DFT results

- Cd1 Ga1 Pt2 in P4/mmm: HSE06 elastic tensor component C13 148.9 GPa, elastic tensor component C33 216.4 GPa, elastic tensor component C44 51.91 GPa, Hill-averaged Poisson ratio 0.372, polycrystalline longitudinal sound velocity 3.901 km/s, speed of sound (shear waves, polycrystal) 1.763 km/s
- ordered Sn0.125Si0.875 in Cm, under biaxial strain of -0.8% in the (001) plane: PBEsol lowest zone-center optical phonon frequency (negative if imaginary) 60.76 cm⁻¹
- GaAl5PAs5 in P3m1: SevenNet-l3i5 (machine-learned potential) formation energy -0.49 eV per atom
- ZrNbCr4 in F-43m: r²SCAN lowest zone-center optical phonon frequency (negative if imaginary) 193.3 cm⁻¹
- Zr2AgCu in P4/mmm: PBEsol (remark: without LO-TO splitting) ω_max(Γ) 192 cm⁻¹
- TiV2S4Se2 in P-3m1: r2SCAN+rVV10 volume 19.2 A^3/atom
- aluminum orthoarsenate in P3_121, under biaxial strain of +0.75% in the (0001) plane: PBEsol (remark: without LO-TO splitting) ω_max(Γ) 992 cm⁻¹
- Mg3ZnO4 in R-3m, -1.5% uniaxial strain along [0001]: r²SCAN strain energy 2.264 meV atom⁻¹, longitudinal stress in uniaxial tension (+) or compression (−) -5.029 GPa
- Bi1 S1 Sb3 Te5 in R3m: MS2 computed lowest direct bandgap 0.380 eV
- Ca2 Mg1 S3 in Cc, using the Ca2MgSe3 cell parameters: r²SCAN static relative permittivity 7.3
- Ag2 I4 Te1 in I4/m: SOGGA11-X computed band-gap energy 4.05 eV
- F8 Mg1 Y2 in C2/m, +3% [010] uniaxial strain: r²SCAN static relative permittivity 8.7
- Ag2 Si2 Yb1 in Fmmm: LDA near-Fermi-level density of states (DOS, window half-width ≈ 0.4 eV) 2.040 states/eV per atom
- InGaAlSb3 in Cc: HSE06 density 5.155 g/cm^3, average nearest-neighbor distance 2.688 angstrom, lattice parameter a 7.691 angstrom, cell length b 13.33 angstrom, c-axis lattice parameter 7.689 angstrom, conventional unit cell angle β 109.5 °
- Cu3 V1 in Fm-3m: PBEsol+DMFT largest lasting magnetic moment of any d shell in the paramagnetic regime 1.530 Bohr magnetons, maximum short-time (τ = 0) d-shell moment 2.525 Bohr magnetons, quasiparticle mass enhancement 2.321
- Ir3 Ni1 Ru2 Sc6 in C2/m: r²SCAN near-Fermi-level density of states (DOS, window half-width ≈ 0.4 eV) 0.329 states/eV per atom
- Ag1 Au1 Mg1 Zr1 in F-43m: EAM (force field) arithmetic mean of the Voigt and Reuss shear moduli 26.97 GPa, VRH-averaged elastic modulus E 75.11 GPa, elastic tensor component C11 126.3 GPa, elastic tensor component C12 111.6 GPa, elastic tensor component C44 59.18 GPa, Hill-averaged Poisson ratio 0.393
- Al1 Ga3 N2 P2 in Cmm2: HSE06 volume 15.3 A^3/atom
- At1 H2 Na3 in I4/mmm, (001) plane strained biaxially by +2%, remaining dimensions unchanged: HSE06+BSE binding energy Eb of the lowest-energy direct exciton 0.640 eV, E_opt (first bright exciton) 3.740 eV, RI at 589 nm (incl. excitons) 2.253
- Ta2GeP in Pc: HISS+SOC near-Fermi-level density of states (DOS, window half-width ≈ 0.4 eV) 0.361 states/eV per atom
- Ba1 F6 Fr2 Sr1 in Fm-3m, under biaxial strain of -2% in the (111) plane: HSE06 (remark: doubtful: the cell may not be fully relaxed) computed lowest direct bandgap 7.438 eV, strain energy 2.861 meV atom⁻¹, avg. in-plane stress (+ = tension) -0.975 GPa
- HfSn2 in Cmcm, -2.25% biaxial strain in the (001) plane: PBEsol lowest zone-center optical phonon frequency (negative if imaginary) 58.35 cm⁻¹
- LaFeCoP2 in I-4m2: r²SCAN near-Fermi-level density of states (DOS, window half-width ≈ 0.2 eV) 0.473 states/eV per atom, arithmetic mean of the Voigt and Reuss shear moduli 82.78 GPa, VRH-averaged elastic modulus E 206.2 GPa, elastic tensor component C11 290.6 GPa, elastic tensor component C12 77.83 GPa, elastic tensor component C13 89.41 GPa
- Hf1 Mo4 Sc1 in F-43m: PET-MAD-S 1.6 (machine-learned potential) polycrystalline longitudinal sound velocity 4.996 km/s, speed of sound (shear waves, polycrystal) 2.620 km/s, Debye temperature (elastic) 332.4 K
- Bi1 In1 Se2 in R-3m: PBEsol density 7.300 g/cm^3, average nearest-neighbor distance 2.993 angstrom, lattice parameter a 4.241 angstrom, c-axis lattice parameter 21.11 angstrom, mean bond length between the Bi site and its 6 nearest neighbours 2.971 angstrom
- O3 Si1 Sn1 in R-3, using the ZnSiO3 cell parameters: HSE06 (remark: doubtful: a control may not isolate what it is meant to, or may not be quite as described) computed band-gap energy 1.39 eV
- VPd in Pmma, -0.75% uniaxial strain along [100]: PBEsol maximum distance from Pd to its first-shell neighbors 2.762 angstrom, average Poisson strain 0.230 %
- Li2 Na1 O6 Ta3 in Cm: r2SCAN+rVV10 (remark: doubtful) electron effective mass 1.26 m_e
- HfZrIr2As2 in P-4m2: PET-OMat-S (machine-learned potential) formation energy -0.91 eV per atom
- Al2 Mg1 Te4 in I-4: r²SCAN formation energy -0.72 eV per atom
- Zr2CuZn in P4/mmm: mBEEF near-Fermi-level density of states (DOS, window half-width ≈ 0.2 eV) 0.967 states/eV per atom, mean carrier speed at the Fermi energy 2.498 10⁵ m/s
- As1 Ru1 Te1 in P2_1/c, sheared by +3.6% between the [100] and [010] axes: MACE-MPA-0 (machine-learned potential) strain energy 8.798 meV atom⁻¹, tangential stress 3.836 GPa